1. lead sesquioxide (10-1) on top of lanthanum yttrium oxide (100): r2SCAN+rVV10 work of interfacial separation 1.91 J/m^2, shortest film–substrate distance 2.15 angstrom, interface dipole 0.484 eV
2. Ge2SiAs4 (I-4): DFT-r2SCAN total magnetic moment per atom 0.00 μB per atom
3. platinum(100) on top of tungsten mononitride (10-12), fit 3: r2SCAN+rVV10 work of interfacial separation 5.90 J/m^2, shortest film–substrate distance 2.65 angstrom, ΔΦ (film relative to the substrate) 1.41 eV
4. calcium iodide (0001) grown on ruthenium diantimonide (110): r2SCAN+rVV10 with HSE06 band edges valence band discontinuity ΔE_v (positive if higher in the film) -2.04 eV, conduction band discontinuity ΔE_c (positive if higher in the film) 1.72 eV